r²SCAN ΔSCF on r²SCAN+rVV10 geometries run on bare Cu2O(111) surface, Hf atom (bonded to 3 N and 5 C, and to O of the surface) of intact adsorbed HfCp(NMe2)3, coverage 0.81 per nm² (remark: not checked against measurements; another termination may be more stable; the surface is metastable, as it has a lower form; partly dissociated, with a bond stretched by over 18%; less sure for a transition metal in a compound) finished: initial-state part of the Hf 4f7/2 shift (relative to Hf bonded to 3 N and 5 C in gaseous HfCp(NMe2)3) = 2.27 eV